DFT results

r2SCAN+rVV10 predicts that C10H16BrCuN4S2 in C2/c has an effective mass of electrons in the [10−1] direction of 0.70 mₑ, a conduction-band effective mass along b of 7.5 mₑ and an electron effective mass at 25° from [101] of 26 mₑ.
r2SCAN gives Na2SrNpO4 in P2/m a conduction-band effective mass along b of 2.5 mₑ, an electron effective mass in a direction tilted 3 degrees from the c axis of 2.9 mₑ and an electron effective mass at 3° from the normal to the bc plane of 7.5 mₑ.
r2SCAN gives RaMoN3 in C2/m a conduction-band effective mass along b of 1.1 mₑ, an electron effective mass at 20° from [101] of 17 mₑ and an electron effective mass at 18° from [10−1] of 35 mₑ.
r2SCAN+rVV10 gives Co(C10H8N2)(C2O4) in C2, no. 5 an effective electron mass along a* of 2.6 mₑ, an electron effective mass along the c axis of 13 mₑ and a conduction-band effective mass along b of 33 mₑ.
r2SCAN+U predicts that CsMn(HSO4)(SO4)·2H2O in P1 has an electron effective mass at 16° from [1−10] of 0.50 mₑ, an electron effective mass at 6° from [110] of 0.52 mₑ and an effective electron mass at 15° to the ab-plane normal of 0.53 mₑ.
r2SCAN+rVV10 predicts that Cl6NaPbSc in P-31c, no. 163 has an effective mass of electrons in the (001) plane of 20 mₑ.
r2SCAN gives Cr2KLuO8 in P-3m1, no. 164 an effective mass of electrons in the (001) plane of 1.9 mₑ and an electron effective mass along the c axis of 11 mₑ.
r2SCAN+rVV10 gives CsAgTe2 in C2/m an electron effective mass at 19° from the normal to the bc plane of 0.18 mₑ, a conduction-band effective mass along b of 1.1 mₑ and an electron effective mass in a direction tilted 19 degrees from the c axis of 1.7 mₑ.
r2SCAN+rVV10 predicts that KSbSeTe in P3m1, no. 156 has an effective mass of electrons in the (001) plane of 0.13 mₑ and an electron effective mass along the c axis of 1.0 mₑ.
r2SCAN predicts that La2OS2 in P2_1/c, no. 14 has a conduction-band effective mass along b of 1.2 mₑ, a m_e* (⊥ ab) of 1.8 mₑ and an effective electron mass in the a direction of 11 mₑ.
r2SCAN+rVV10 gives SiCl4 in P21/c an effective mass of electrons in the [101] direction of 0.68 mₑ, a conduction-band effective mass along b of 0.81 mₑ and an effective mass of electrons in the [10−1] direction of 0.87 mₑ.
r2SCAN gives AlBaF7Zn in P2_1/c, no. 14 an electron effective mass at 19° from the normal to the bc plane of 0.57 mₑ, a conduction-band effective mass along b of 0.58 mₑ and an electron effective mass in a direction tilted 19 degrees from the c axis of 0.61 mₑ.